Calculated properties

cerium manganese iron boride CeMnFeB6 [Imm2], transition: Néel by r2SCAN linear response → mean-field Néel temperature T_N from linear-response theory 1253 K, paramagnetic Curie temperature θp from linear-response theory 479 K, width of the magnon spectrum calculated by linear response 766 meV, spin-wave velocity vsw from linear-response theory 62.4 km/s